- amorphous SiO2 surface with 1.4 free OH/nm², etch step (*O)3Si(OH) + HF(g) + H2O(g) → (*O)3SiF + H2O(g) + H2O(g) (HF replacing OH, with H2O as the proton's relay), at the Si that starts bonded to O at 1.62, O at 1.64, O at 1.64 and O at 1.66 Å, whose 1.62 Å bond breaks, 1.45 nm² cell: rev-vdW-DF2//r2SCAN+rVV10 (remark: r2SCAN+rVV10 missed its lab check on barriers; a lower adsorbed state, with the proton already passed, may exist; one patch of a glass that a learned potential made; one site of one small amorphous model; other bonds change too; the surface is metastable, as it has a lower form) activation energy from the adsorbed state 0.62 eV
- adsorbate-free Si(001)-(2×1), reaction SiH2Cl2(g) → SiHCl2* + H* (dissociative adsorption) at the two atoms of one dimer (bare Si and bare Si), 2.36 nm² cell: r2SCAN+rVV10 (remark: this method missed its lab check on barriers) activation energy from the adsorbed state 0.16 eV, transition-state energy relative to the separated reactants -0.25 eV, ΔE‡_rev 2.14 eV, energetic span δE, max(Ej − Ei) with state j after state i 0.16 eV